Task: estimate the r²SCAN ΔSCF on r²SCAN+rVV10 geometries result for an F atom (bonded to C) of intact adsorbed CHF3 on pristine monoclinic HfO$_2$(001) (areal coverage of 0.95 per square nanometer) (remark: not checked against measurements; the surface is metastable, as it has a lower form; a bond of the surface opens).
Answer: F 1s binding energy minus that of F bonded to C in gaseous CHF$_3$ 0.64 eV, ΔBE_initial(F 1s) vs. F bonded to C in CHF$_3$(g) 1.80 eV and final-state term of ΔBE(F 1s) vs. gas-phase CHF$_3$ (reference F bonded to C) -1.16 eV

Task: estimate the r2SCAN result for an O atom (bonded to 2 In and 2 Zn; 3.20 Å from the defect) at interstitial H (charge -1; as a hydroxyl; nearest metals Zn at 2.4 Å, Zn at 2.4 Å, Zn at 2.5 Å, In at 2.5 Å and In at 3.1 Å) in amorphous ternary oxide containing indium and zinc in a mole ratio of 5 to 1 (remark: not checked against measurements; a learned potential made the glass; metals trap two of the electrons, and in HSE06 such forms are almost never as stable as charge +1; includes a lasting rearrangement of the glass; without the cell's charged background, about 0.2 eV higher per unit of positive charge; with the core hole its sign may differ).
Answer: O 1s binding energy shift without final-state effects, relative to the O average in the defect-free film 0.04 eV and initial-state O 1s core-level shift (CLS) from the same atom's binding energy in the pristine structure 0.11 eV

Task: estimate the r2SCAN result for an O atom (bonded to 1 In and 3 Zn; 3.06 Å from the defect) at an O vacancy (charge 0; the missing O was bonded to 1 In and 3 Zn; nearest metals Zn at 1.7 Å, Zn at 1.9 Å, Zn at 2.0 Å, In at 2.6 Å and Zn at 3.1 Å) in amorphous ternary oxide containing indium and zinc in a mole ratio of 1 to 5 (remark: such values missed their lab check; a learned potential made the glass; it may ionize in a larger cell).
Answer: NQCC C_Q for ¹⁷O 1.76 MHz and EFG asymmetry parameter η 0.78

Task: estimate the PBEsol on r²SCAN geometries result for vacancy-mediated migration of Y in cubic Rh (Fm$\bar{3}$m, #225) (replacing rhodium, with a rhodium-site vacancy as its partner) (remark: not checked against measurements).
Answer: 3D migration barrier 1.98 eV, peak energy of the highest impurity–vacancy exchange step, measured from the most strongly bound impurity–vacancy pair 0.41 eV and solute–vacancy binding enthalpy at 0 K (positive when the pair is bound) 0.56 eV

Task: estimate the RPBE//r²SCAN+rVV10 result for the reaction HCl(g) → Cl(surface) + 1/2 H2(g) on Pd(100) + 9.9 Cl/nm² (adsorbed on the bare surface) (1.21 nm² slab cell) (remark: r2SCAN+rVV10 missed its lab check; its electronic state is in doubt; r2SCAN+rVV10's magnetism here may be an artefact).
Answer: mean energy change of the reaction on going from zero to this coverage 0.12 eV

Q: What does r2SCAN give for a Zn atom (bonded to 4 O; 3.97 Å from the defect) at an O vacancy (charge 0; the missing O was bonded to 1 Ga and 2 Zn; nearest metals Ga at 1.5 Å, Zn at 1.6 Å, Zn at 1.7 Å, Zn at 3.5 Å and Zn at 3.6 Å) in amorphous ternary oxide containing gallium and zinc in a mole ratio of 1 to 1 (remark: such values missed their lab check; a learned potential made the glass)?
A: The ⁶⁷Zn C_Q is -16.5 MHz and the EFG asymmetry parameter η is 0.78.

Q: What does DD-PBE0 on HSE06 geometries give for Mg on In's site next to N on O's site in bixbyite In2O3 (Ia-3) (charge +2, spin 1, on the In site with 6 O at a mean 2.19 Å, about C1 symmetry) (remark: such values missed their lab check; not corrected for spin contamination)?
A: The spin-spin contribution to the zero-field splitting D is 35324 MHz and the magnitude of the zero-field splitting parameter E (spin-spin contribution only) is 230 MHz.

Task: estimate the HSE06 ΔSCF result for an N atom (bonded to 1 Si at 1.78 Å, 1 Al at 1.92 Å and 2 Ga at 1.99 to 2.07 Å; 0.0 Å from the defect's centre; 0.6 Å into the Al0.25Ga0.75N from the interface at the N face (000-1) of Al0.25Ga0.75N) at an N dangling bond (backed by two Ga and one Al) (charge +1; 0.6 Å into the Al0.25Ga0.75N from the interface at the N face (000-1) of Al0.25Ga0.75N) in a stack of Si$_3$N$_4$/Al$_{0.25}$Ga$_{0.75}$N stack with interfaces on the polar Al$_{0.25}$Ga$_{0.75}$N faces (remark: atoms' shifts narrowly missed their lab check; one small model of the interface; the defect has rebonded away from its first site).
Answer: ΔE$_B$(N 1s) with respect to the mean E$_B$ inside the Al$_{0.25}$Ga$_{0.75}$N without the defect 1.06 eV

Task: estimate the PBEsol result for Al substituting for Ti at the coincidence interface of C54 TiSi2(001) with N-terminated wurtzite AlN(000-1) (one solute atom per 0.79 nm², matched at 4:9 surface cells, rotated by 0.1°, AlN strained by 2.5% and 1.9%, with a the shortest axis and c the longest) (remark: not checked against measurements; an idealized interface, with no sites tried inside the AlN).
Answer: E$_{seg}$ at the most stable segregation site, relative to a substitutional site in bulk TiSi$_2$ (negative if bound) -2.05 eV

Task: estimate the RPBE on r²SCAN geometries result for Hf$_{\mathrm{Nb}}$ in cubic NbC (Fm$\bar{3}$m, #225) (remark: not checked against measurements; the ideal crystal is unstable in this method).
Answer: heat of solution of hafnium (references: bulk Hf and bulk Nb) -0.78 eV

Q: What does PBEsol ΔSCF on r²SCAN+rVV10 geometries give for an F atom (bonded to Si; one of 2 alike) of intact adsorbed SiF2 on α-SiO$_2$(0001) (quartz) with 9.7 geminal Si–OH groups per nm² (areal coverage of 0.70 per square nanometer) (remark: not checked against measurements)?
A: The F 1s binding energy minus that of F bonded to Si in gaseous SiF$_2$ is -1.98 eV.

Q: What does B3LYP-D4/C-PCM give for the intermediate in the aqueous cleavage of the Si-O bond of Si(OH)3-OH by water (helped by ethylenediamine) (3 further explicit waters, etchant at 1 mol/L, associative path; at this point: adduct)?
A: The internuclear distance of the scissile Si–O bond to the leaving group is 1.683 Å.

Task: estimate the DD-PBE0 result for Si self-diffusion along the Σ7 (321)[-111] symmetric tilt grain boundary in diamond-cubic Si (in the 0 charge state) (remark: not checked against measurements).
Answer: Arrhenius activation energy for diffusion along [$\bar{1}$11], including any point-defect formation term 2.86 eV and Arrhenius activation energy for diffusion along [1$\bar{4}$5], including any point-defect formation term 3.01 eV

Q: What does r2SCAN give for the complex formed by Cl at the C position and vanadium at the Si position in 4H-SiC (on the quasi-cubic site of C and the quasi-cubic site of Si, net spin 2 μB at charge +2 and 3 μB at charge +1) (remark: the spin is unsure; this method missed its lab check)?
A: The charge-state transition level (+2/+1) referenced to the VBM is 1.78 eV and the charge-state transition level (+2/+1) under the CBM is 0.82 eV.

Q: What does LAK on r²SCAN geometries give for an H atom (neighbours Ga at 1.58 Å (which has 5 O), Ga at 2.08 Å (3 O); nearest O at 2.45 and 2.56 Å) at an O vacancy holding one H (charge -1; as H on metal; the missing O was bonded to 4 Ga; nearest metals Ga at 1.4 Å, Ga at 1.8 Å, Ga at 2.3 Å, Ga at 2.5 Å and Ga at 3.3 Å) in amorphous ternary oxide containing indium and gallium in a mole ratio of 1 to 5 (remark: such values missed their lab check, which had only other elements; a learned potential made the glass; it may ionize in a larger cell; metals trap two of the electrons, and in HSE06 such forms are almost never as stable as charge +1)?
A: The ²H C_Q is 0.078 MHz and the EFG asymmetry parameter η is 0.14.

Q: What does r²SCAN on HSE06 geometries give for vanadium at the Al position in α-Al$_2$O$_3$ (R$\bar{3}$c, #167) (charge +1, spin 1/2, about C1 symmetry, nucleus: O with 3 Al at 1.87 to 2.00 Å and 1 V at 2.00 Å, 2.0 Å from the atom with the most spin) (remark: in a test radical the isotropic part was over 25% off the all-electron value)?
A: The isotropic ¹⁷O hyperfine constant A$_{iso}$ is -2.75 MHz and the anisotropic part b of the ¹⁷O hyperfine interaction (A∥ = a$_{iso}$ + 2b) is -3.14 MHz.

Q: What does r²SCAN+rVV10 give for polar o-HfO$_2$ with 6.25% of the cations replaced by La and 1.56% of the O sites left vacant as compensation (uniform switching with polar-spacer interchange, (111) film, ε$_{biax}$ = -2%, one quasirandom Hf$_{30}$La$_2$O$_{63}$ cell)?
A: The transition-state cell volume normalized per cation site is 33.42 Å3 and the calculated VBM–CBM gap (at the transition state) is 4.2 eV.

Task: estimate the HSE06 result for hydrogen interstitial close to the amorphous Y$_2$O$_3$/amorphous SiO$_2$ interface (5.6 Å inward from interface 2 in amorphous Y$_2$O$_3$, bonded to 1 O + 1 Y at q = +1 and to 4 Y at q = -2) (remark: one site in one model; one charge is only metastable; the glass itself may hold the carrier; its depth differs with its charge; this method missed its lab check; includes rebonding).
Answer: energy of the vertical -2 → -1 charge transition level measured from the valence band edge of amorphous Y$_2$O$_3$ 3.23 eV, relaxation energy after the vertical transition from charge -2 to -1 2.16 eV and mass-weighted displacement ΔQ between charge states -1 and -2 7.8 amu^½ Å

Task: estimate the r2SCAN result for antipolar orthorhombic (Pbca) Hf0.5Zr0.5O2 with Sr on 6.25% of the cation sites and Ta on 12.5% of the cation sites (stress-free, one quasi-random Hf13Zr13Ta4Sr2O64 cell) (remark: not checked against measurements).
Answer: energy relative to the polar orthorhombic Pca2_1 phase -10.5 meV per formula unit

Q: What does r²SCAN+rVV10//rev-vdW-DF2 give for the reaction Cu(P(CH3)3)(Cp)* → Cu(P(CH3)3)* + (Cp)* on Al-terminated θ-CuAl2(001) precovered with 3.3 (Cp) per nm² (slab cell with a surface area of 1.83 nm²) (remark: the same calculation in rev-vdW-DF2 missed its lab check on clean surfaces' barriers; the barrier may be far too high, as the path may not begin at the reactant's lowest pose; the surface itself rearranges; the layer rearranges into a higher form than its reference, and a lower one may exist; the search may have missed a lower arrangement of the layer)?
A: The forward barrier E$_a$,fwd, referenced to the adsorbed reactant is 0.30 eV.

Q: What does HSE06 give for arsenic on the indium site near the HfO$_2$/InAs(001) interface (In-terminated InAs) (3.5 Å into the InAs from interface 2, the lower cation-terminated (001) face of InAs against HfO2, at a site bonded to 4 As) (remark: one site in one model; this method missed its lab check)?
A: The Fermi-contact term A$_{iso}$ for As-75, atom of highest spin density, q = +1 is 162.6 MHz.

Task: estimate the B2GP-PLYP-D3(BJ)//ωB97X-D3(BJ) result for the gas-phase dissociative ionization e⁻ + NbPhCl4 → NbPhCl3⁺ + Cl + 2 e⁻ (remark: not checked against measurements).
Answer: thermochemical threshold at 0 K 10.12 eV

Q: What does DD-r²SCAN give for the Al$_{\mathrm{Sc}}$–F$_{\mathrm{O}}$ complex in cubic Sc$_2$O$_3$ (ground-state configuration in each charge state) (remark: the supercell may bias an open shell's anisotropy; not checked against measurements)?
A: The min. slope of formation energy vs. (001) biaxial tensile strain across orientational variants of the defect, charge 0 is 66 meV/%, the maximum dE_f/dε over defect orientations for biaxial tensile strain in the (001) plane, charge state 0 is 84 meV/%, the dE_f/dε for uniaxial stress ∥ [110] (ε > 0 in tension, q = 0, min. over orientations) is 13 meV/% and the strain sensitivity of the defect formation energy under [110] uniaxial tensile stress, signed maximum over orientations (q = 0) is 52 meV/%.

Q: What does DD-r²SCAN give for the Be$_{\mathrm{C}}$–V$_{\mathrm{C}}$ complex in cubic C (Fd$\bar{3}$m, #227) (spin magnetic moments of 1 and 2 μB in charge states -1 and -2, respectively) (remark: such values missed their lab check)?
A: The free-to-bound emission linewidth at 0 K (electron capture in charge state -1) is 0.26 eV and the photoluminescence linewidth at 0 K for recombination of a valence-band hole with the defect in charge state -2 is 0.06 eV.